Simulation summary

According to rMS-RPBEl, La5RuSe4 (I4/m) has a density of states within about 0.2 eV of the Fermi level of 0.861 states/eV per atom.
At the HSE06 level, Cu3Bi (Pmmn) shows a density of states within about 0.2 eV of the Fermi level of 0.295 states/eV per atom.
According to r²SCAN+SOC, IrCu2Al4 intermetallic (No. 65) (at a pressure of 3 GPa) has a density of states within about 0.2 eV of the Fermi level of 0.224 states/eV per atom.
At the AM05 level, Zr2MnZn intermetallic (No. 123) (at a pressure of 7.5 GPa) shows a density of states within about 0.2 eV of the Fermi level of 0.748 states/eV per atom and a mean Fermi velocity of 3.569 10⁵ m/s.